Simulation summary

FeTiSbO6 [R3] | r2SCAN+U | density 5.14 g/cm³ | energy above competing phases 119 meV/atom
RbAu2Br6Cl [Cc], NM calculation | r2SCAN+rVV10 | density 5.32 g/cm³ | cohesive energy 2.46 eV/atom
Ce3V2N7 [I4/mmm] | r2SCAN | density 7.20 g/cm³ | energy above competing phases 57 meV/atom | cohesive energy 5.96 eV/atom | states at Fermi level 0.29 per eV per atom
Li2GeVO5 [P4/nmm] | PBEsol | density 3.79 g/cm³
RbMg2Zn2As3 [R-3m] | r2SCAN | density 4.21 g/cm³ | energy above competing phases -27 meV/atom | cohesive energy 2.60 eV/atom
TaV2B2 [Pmc21] | r2SCAN | density 9.40 g/cm³ | energy above competing phases 37 meV/atom | cohesive energy 6.71 eV/atom | states at Fermi level 0.31 per eV per atom
Na3Fe4O8 [C2] | r2SCAN | density 3.29 g/cm³ | energy above competing phases 65 meV/atom | cohesive energy 4.64 eV/atom
Sr3Co2O8 [R-3m] | r2SCAN+U | density 4.82 g/cm³
ZrMn6Fe2Sn4 [P6/mmm] | r2SCAN | density 7.31 g/cm³ | energy above competing phases 163 meV/atom | cohesive energy 3.62 eV/atom | states at Fermi level 0.48 per eV per atom
CrMoO4 [P-421m] | r2SCAN+U | density 5.53 g/cm³ | energy above competing phases -14 meV/atom
Na2CuAuO4 [P2/c] | r2SCAN+rVV10 | density 6.31 g/cm³ | energy above competing phases 19 meV/atom | cohesive energy 3.74 eV/atom
Na4Hg3Ga [R-3m] | r2SCAN | density 7.00 g/cm³ | energy above competing phases 38 meV/atom | cohesive energy 1.27 eV/atom | states at Fermi level 0.35 per eV per atom
Co4As3P9 [R3] | r2SCAN | density 5.13 g/cm³ | energy above competing phases 22 meV/atom | cohesive energy 4.06 eV/atom | states at Fermi level 0.01 per eV per atom
Ca4PtSb2 [P4/mmm] | PBE | density 4.81 g/cm³ | energy above competing phases 82 meV/atom | cohesive energy 3.55 eV/atom | states at Fermi level 0.16 per eV per atom
YCo3Si2 [P6/mmm] | r2SCAN | density 6.67 g/cm³ | energy above competing phases 46 meV/atom | cohesive energy 5.19 eV/atom | states at Fermi level 0.40 per eV per atom
NaAgO2 [C2/m] | r2SCAN | density 5.23 g/cm³ | energy above competing phases 23 meV/atom | cohesive energy 3.20 eV/atom